When the reaction Zr* + 4 F* + 3 SiH4(g) → Zr vacancy + ZrH3F(g) + 3 SiH3F(g) at a top Zr atom (originally bonded to 6 F) on beta-ZrF4 (-111) (1.80 nm² cell) is calculated with HSE06-D3(BJ)//r2SCAN+rVV10 (remark: r2SCAN+rVV10 missed its lab check on which materials etch), the net reaction energy per atom removed is 5.97 eV.

We ran RPBE//r2SCAN+rVV10 on the reaction Zr* + 4 F* + 2 CF3COOH(g) → Zr vacancy + ZrF2(CF3COO)2(g) + 2 HF(g) at a top Zr atom (originally bonded to 6 F; already out on the surface, 6.4 Å from its lattice site) on fluorinated monoclinic ZrO2(-111), with 18.0 F per nm² (in a rebuilt form of the surface, 1.33 nm² cell) (remark: r2SCAN+rVV10 missed its lab check on which materials etch; the surface has many rebuilt forms, and lower ones may exist; the surface is metastable, as it has a lower form) and found that its net reaction energy per atom removed is 1.81 eV.

When the reaction Sc* + 3 F* + NH3(g) → Sc vacancy + ScF2(NH2)(g) + HF(g) at a top Sc atom (originally bonded to 5 F) on fivefold site on the (100) surface of ScF3 (1.62 nm² cell) is calculated with r2SCAN+rVV10 (remark: this method missed its lab check on which materials etch; includes a rearrangement of the surface; the vacancy's form may be peculiar to r2SCAN+rVV10), the net reaction energy per atom removed is 6.70 eV.

We ran rev-vdW-DF2//r2SCAN+rVV10 on the reaction Zr* + 4 F* + Zn(C2H5)2(g) → Zr vacancy + ZrF3(C2H5)(g) + ZnF(C2H5)(g) at a top Zr atom (originally bonded to 6 F) on amorphous ZrF4 (1.39 nm² cell) (remark: r2SCAN+rVV10 missed its lab check on which materials etch; one site of one small amorphous model) and found that its net reaction energy per atom removed is 3.51 eV.